DFT results

[r2SCAN] an N dangling bond (backed by two Si) near the interface of nitrided SiO2 on Si(001), 1.9 Å into the amorphous SiO2 from interface 2, total charge 0, reaction: N-H + H′2 → N-H′ + HH′ (remark: one path at one site in one model; the same calculation in HSE06 missed its lab check): Ea (forward) = 3.55 eV, reverse energy barrier = 3.55 eV, EFS − EIS = 0.00 eV
[HISS] Si dangling bond bonded to two C atoms and one N atom near the interface between nitrided SiO₂ and 4H-SiC(112̄0), 0.6 Å into the 4H-SiC from interface 2, total charge -1, reaction: Si-H + H in a bond of the channel → bare Si + H2 (remark: one path at one site in one model; the bonds that change differ from those named; the same calculation in HSE06 missed its lab check): Ea (forward) = 1.73 eV, reverse energy barrier = 0.65 eV, EFS − EIS = 1.08 eV